Calculated properties

| Formula | System | Theory | Remark | Mean initial-state Zn 2p binding-energy shift (relative to the mean line inside the amorphous InGaZnO4) [eV] | Lowest initial-state Zn 2p binding-energy shift (relative to the mean line inside the amorphous InGaZnO4) [eV] | Highest initial-state Zn 2p binding-energy shift (relative to the mean line inside the amorphous InGaZnO4) [eV] |
|---|---|---|---|---|---|---|
| a-SiO₂/a-InGaZnO₄ stack | model's 4 Zn atoms bonded to five O in the amorphous InGaZnO4 in a stack | PBEsol on HSE06 geometries | atoms' shifts narrowly missed their lab check; one small model of the interface | -0.17 | -0.29 | 0.00 |